Calculated properties

reaction W((CH3)3CN)2(N(CH3)2)2* → W((CH3)3CN)(N(CH3)2)2* + (CH3)3CN* on W(110) by rev-vdW-DF2 (remark: this method puts whole depositions too far uphill) => reaction energy relative to isolated adsorbed species, without coadsorbate interactions -1.70 eV
dissociation of adsorbed AlFI2 into AlI2* and F* on Al-terminated ZrAl3(110) (D0₂₃ structure) by r²SCAN+rVV10//rev-vdW-DF2 (remark: this method puts whole depositions too far uphill) => reaction energy relative to isolated adsorbed species, without coadsorbate interactions 0.24 eV
SnO2 in the amorphous state, reaction Sn-O + NH3 → Sn-NH2 + H-O of one molecule with one Sn-O bond, one bond chosen for product stability, 2.04 Å long, coordination 6 O at the attacked Sn and 2 Sn at the leaving O, angle at that O 141° by r²SCAN on r²SCAN+rVV10 geometries (remark: the same calculation in r2SCAN+rVV10 missed its lab check on reaction energies; a learned potential made the glass; other bonds change too; the search is unsure in glasses with a metal) => ΔE_r with respect to the isolated gas molecule and the empty glass host (exothermic if < 0) -0.60 eV
reaction Ti(CH3CH(CH3)O)(CH3C(CH3)O)* → Ti(CH3CH(CH3)O)* + CH3C(CH3)O* on Si/Ti-terminated Ti5Si3(0001) by RPBE//rev-vdW-DF2 (remark: this method puts whole depositions too far uphill; the program warned about an electronic state) => reaction energy relative to isolated adsorbed species, without coadsorbate interactions -0.05 eV
reaction Ni(cyclo[CCHCHCHCH])(Cp)* → Ni(Cp)* + cyclo[CCHCHCHCH]* on Al-terminated Ni2Al3(10-11) by r²SCAN+rVV10//rev-vdW-DF2 (remark: this method puts whole depositions too far uphill) => reaction energy relative to isolated adsorbed species, without coadsorbate interactions -0.84 eV
monoclinic ZrO2(-111) surface, hydroxylated to 2.3 terminal OH nm⁻² and 2.3 bridging OH nm⁻², with 2.3 H2O nm⁻², reaction O-H* + MgCp2 → O-Mg(C5H5)* + CpH (first ligand exchange), surface cell area 1.33 nm² by ωB97M-V//r²SCAN+rVV10 (remark: not checked against measurements) => E_rxn (separated products vs. separated reactants) -1.55 eV, pre-desorption reaction energy, from separated reactants to adsorbed products -1.84 eV, ΔE_des of the gaseous product 0.29 eV
bare amorphous Al2O3 surface, ligand transfer O* + MoF6 → O-MoF5* + F*, which hands F to a top Al atom (originally bonded to 3 O), surface unit cell of 1.11 nm² by RPBE//r²SCAN+rVV10 (remark: not checked against measurements; one patch of a glass that a learned potential made) => reaction energy with the separated reactants as the zero of energy -1.51 eV
clean GaSb(110), etch step (*Cl)(*SbCl)GaCl2 → the surface without it + GaCl3(g) (GaCl3 leaving; once the site has reacted with 3 Cl2), surface unit cell of 1.58 nm² by r²SCAN+rVV10 (remark: not checked against measurements; it's only for a move to another site; other bonds change too) => energy of reaction to the adsorbed products, desorption energy not included -1.18 eV
N2H4* → 2 NH2* step on Mo(110) bearing an adlayer of 1.8 CH2CHCHCH2/nm², 1.12 nm² surface supercell by rev-vdW-DF2 (remark: not checked against measurements; the layer has a lower arrangement that the search missed) => reaction energy relative to isolated adsorbed species, without coadsorbate interactions -3.07 eV
surface reaction SiH2I2(ads) → SiHI2(ads) + H(ads) on Ni/Si-terminated NiSi(111) initially covered with 5.2 I adatoms per nm², 1.16 nm² surface supercell by RPBE//rev-vdW-DF2 (remark: not checked against measurements; it may split as it lands; the layer rearranges into a higher form than its reference, and a lower one may exist; an adsorbed state may be short-lived) => reaction energy relative to isolated adsorbed species, without coadsorbate interactions 1.14 eV
AlCl2I* → AlCl2* + I* step on a η2-CuAl(001) slab with Al/Cu termination, Miller indices referred to axes b < c < a by RPBE//rev-vdW-DF2 (remark: this method puts whole depositions too far uphill) => reaction energy relative to isolated adsorbed species, without coadsorbate interactions 0.13 eV
reaction Pt(CH3)2(cod)* + O* → Pt(CH3)2* + cyclo[CH(O)CH2CH2CHCHCH2CH2CH]* on Pt(111), cod: 1,5-cyclooctadiene by rev-vdW-DF2 (remark: this method puts whole depositions too far uphill) => reaction energy relative to isolated adsorbed species, without coadsorbate interactions -0.25 eV
amorphous La2O3, reaction La-O + H2 → La-H + H-O of one molecule with one La-O bond, at one 2.31 Å bond picked as typical, with the attacked La bonded to 5 O, and the leaving O to 4 La at angles of 98°, 103° and 124° to the bond by r²SCAN+rVV10 (remark: this method missed its lab check on reaction energies; a learned potential made the glass; other bonds change too; the search is unsure in glasses with a metal; the attacked bond doesn't fully break) => ΔE_r with respect to the isolated gas molecule and the empty glass host (exothermic if < 0) 0.41 eV
clean InP(110), etch step (*Br)(*P)InBr2 → the surface without it + InBr3(g) (InBr3 leaving; once the site has reacted with 3 Br2), surface unit cell of 1.47 nm² by RPBE//r²SCAN+rVV10 (remark: not checked against measurements) => reaction energy to the separated products 0.38 eV, energy change on desorption of the gaseous product 0.70 eV
GeS2 in the amorphous state, reaction Ge-S + HCl → Ge-Cl + H-S of one molecule with one Ge-S bond, minimum over the sampled bonds of this type by r²SCAN on r²SCAN+rVV10 geometries (remark: the same calculation in r2SCAN+rVV10 missed its lab check on reaction energies; a learned potential made the glass; includes a settling of the glass itself) => ΔE_r with respect to the isolated gas molecule and the empty glass host (exothermic if < 0) -0.98 eV
elementary step CHCHCCH* + * → C2H2* + CHC* on Ir(100) by RPBE//rev-vdW-DF2 (remark: not checked against measurements) => reaction energy relative to isolated adsorbed species, without coadsorbate interactions -0.29 eV
clean (111) face of In2O3 in the bixbyite structure, etch step *OH + *OH → *O + H2O(g) (H2O forming from OH and a neighbouring OH; once the site has reacted with 2 HBr), 1.78 nm² supercell by RPBE//r²SCAN+rVV10 (remark: not checked against measurements; the initial surface may have a lower form; the product is barely a minimum) => E(adsorbed products) − E(reactants), before desorption 1.31 eV
La2Si2O7 in the amorphous state, reaction La-O + HCl → La-Cl + H-O of one molecule with one La-O bond, one 2.41 Å bond, chosen for its low-lying saddle point, between the attacked La (bonded to 7 O) and the leaving O (bonded to 1 Si and 2 La, at 97° and 121° to the bond) by r²SCAN on r²SCAN+rVV10 geometries (remark: the same calculation in r2SCAN+rVV10 missed its lab check on reaction energies; a learned potential made the glass; other bonds change too; the search is unsure in glasses with a metal; the molecule falls apart with no barrier; the attacked bond doesn't fully break) => ΔE_r with respect to the isolated gas molecule and the empty glass host (exothermic if < 0) -1.10 eV
reaction Hf(CH3O)(MeCp)2(NH2)* → Hf(CH3O)(MeCp)2(NH)* + H* on Hf/N-terminated HfN(100) by r²SCAN+rVV10//rev-vdW-DF2 (remark: this method puts whole depositions too far uphill) => reaction energy relative to isolated adsorbed species, without coadsorbate interactions -0.18 eV
NH3* + O* → NH2* + OH* over Ru(10-15) at an O precoverage of 8.9 per nm², 1.35 nm² surface supercell by rev-vdW-DF2 (remark: not checked against measurements; the layer rearranges into a higher form than its reference, and a lower one may exist; the search may have missed a lower arrangement of the layer) => reaction energy relative to isolated adsorbed species, without coadsorbate interactions 0.02 eV
SiCl4* dissociation into SiCl3* and Cl* on Si-terminated Mo3Si(110) with 11.8 preadsorbed N atoms per nm², 1.35 nm² surface supercell by RPBE//rev-vdW-DF2 (remark: not checked against measurements; the surface itself rearranges; the layer rearranges into a lower form than its reference; the layer rearranges into a higher form than its reference, and a lower one may exist; the layer has a lower arrangement that the search missed; may include a further rebuilding of the surface) => reaction energy relative to isolated adsorbed species, without coadsorbate interactions -1.51 eV
(110) surface of MgF2, ligand transfer F* + SiHCl(CH3)2 → Cl* + SiHF(CH3)2, which hands Cl to a top Mg atom (originally bonded to 5 F), surface unit cell of 1.58 nm² by RPBE//r²SCAN+rVV10 (remark: not checked against measurements; the ligand ends on another atom) => reaction energy from the most strongly bound state found to the separated products 0.37 eV
the reaction TaH(NH3)Cp2* → TaHCp2* + NH3* on N-terminated ε-TaN(10-11) by optB88-vdW//rev-vdW-DF2 (remark: this method puts whole depositions too far uphill; an adsorbate's ring lies on the surface, and has nearly left its metal) => reaction energy relative to isolated adsorbed species, without coadsorbate interactions -1.53 eV
amorphous GeSe, reaction Ge-Ge + H2S → Ge-SH + H-Ge of one molecule with one Ge-Ge bond, mean over 3 typical bonds by r²SCAN on r²SCAN+rVV10 geometries (remark: the same calculation in r2SCAN+rVV10 missed its lab check on reaction energies; a learned potential made the glass; many such bonds gave no path; at some sites the attacked bond doesn't fully break; at some sites it includes a lasting rearrangement of the glass) => ΔE_r with respect to the isolated gas molecule and the empty glass host (exothermic if < 0) 1.13 eV
amorphous SiBCN with 8% H (modelled as Si28B24N54C8H10), reaction Si-N + HBr → Si-Br + H-N of one molecule with one Si-N bond, at one 1.76 Å bond picked for a low transition state, with the attacked Si bonded to 4 N, and the leaving N to 1 H and 2 Si at angles of 123° and 123° to the bond by r²SCAN on r²SCAN+rVV10 geometries (remark: the same calculation in r2SCAN+rVV10 missed its lab check on reaction energies; the glass is a bond-switching model; this glass's gap and easiest reactions may be those of defects; the molecule splits at another bond first; the attacked bond doesn't fully break) => ΔE_r with respect to the isolated gas molecule and the empty glass host (exothermic if < 0) -0.69 eV
amorphous Al2SiO5, reaction Al-O + H2 → Al-H + H-O of one molecule with one Al-O bond, at one 1.87 Å bond picked as typical, with the attacked Al bonded to 5 O, and the leaving O to 4 Al at angles of 84°, 123° and 138° to the bond by rev-vdW-DF2 on r²SCAN+rVV10 geometries (remark: the same calculation in r2SCAN+rVV10 missed its lab check on reaction energies; a learned potential made the glass; other bonds change too; the search is unsure in glasses with a metal) => ΔE_r with respect to the isolated gas molecule and the empty glass host (exothermic if < 0) 2.23 eV
reaction cyclo[CH2CH2CH2CH2CH]* → cyclo[CH2CH2CH2CHCH]* + H* on Mo/N-terminated β-Mo2N(001) by optB88-vdW//rev-vdW-DF2 (remark: not checked against measurements) => reaction energy relative to isolated adsorbed species, without coadsorbate interactions -0.29 eV
single-layer WS2, etch step O3(g) → O (on 1 S) + O2 (near the surface, with no covalent bond to it) (O3 breaking its O-O bond), surface unit cell of 1.39 nm² by rev-vdW-DF2//r²SCAN+rVV10 (remark: not checked against measurements; its electronic state is in doubt) => reaction energy with the separated reactants as the zero of energy -1.81 eV
Al(CH3)3* → Al(CH3)2* + CH3* on Al/Ni-terminated NiAl(110) with 22.4 Ni/nm² preadsorbed, 0.94 nm² surface supercell by r²SCAN+rVV10//rev-vdW-DF2 (remark: this method puts whole depositions too far uphill; the surface itself rearranges; may include the slab's own magnetism; the program warned about an electronic state; the layer rearranges into a higher form than its reference, and a lower one may exist; an adsorbed state may be short-lived; the layer rearranges into a lower form than its reference) => reaction energy relative to isolated adsorbed species, without coadsorbate interactions -0.22 eV
otherwise H-saturated diamond(001)-2×1 slab, reaction F* + H* → HF(g) (recombinative desorption) at the two atoms of one dimer (C-F and C-H), surface cell area 1.01 nm² by ωB97M-V//r²SCAN+rVV10 with a CCSD(T) cluster correction (remark: not checked against measurements) => reaction energy to the separated products 2.96 eV, E_rxn, adsorbed final state, no desorption 2.64 eV, ΔE_des of the gaseous product 0.32 eV
fluorinated β-Ga2O3(010), with 11.6 F per nm², ligand transfer F* + BCl3 → Cl* + BFCl2, which hands Cl to a top Ga atom (originally bonded to 3 F and 2 O), 1.37 nm² cell by HSE06-D3(BJ)//r²SCAN+rVV10 (remark: not checked against measurements; the ligand ends on another atom; the surface is metastable, as it has a lower form) => reaction energy from the most strongly bound state found to the separated products 0.80 eV
InGaZnO4 in the amorphous state, reaction Ga-O + NH3 → Ga-NH2 + H-O of one molecule with one Ga-O bond, at one 1.85 Å bond selected for low product energy, attacked Ga coordinated by 5 O, leaving O by 1 Ga and 2 In, its other bonds at 97° and 150° to the breaking bond by r²SCAN on r²SCAN+rVV10 geometries (remark: the same calculation in r2SCAN+rVV10 missed its lab check on reaction energies; a learned potential made the glass; other bonds change too; the search is unsure in glasses with a metal; the attacked bond doesn't fully break; includes a lasting rearrangement of the glass) => ΔE_r with respect to the isolated gas molecule and the empty glass host (exothermic if < 0) 0.12 eV